Calculated properties

Ga3Al3Ru2Mn4 (space group I4/mmm) | LDA (VWN) (remark: doubtful: it includes the strain energy of another functional's geometry) | mixing enthalpy with respect to P4/mmm Mn2RuAl3 and P4/mmm Mn2RuGa3 -17.39 meV/atom
Mn2RuAl2Ga (space group I4mm) | r²SCAN (remark: doubtful: the cell and its end members may not have kept one structure) | mixing enthalpy with respect to P4/mmm Mn2RuAl3 and P4/mmm Mn2RuGa3 -3.553 meV/atom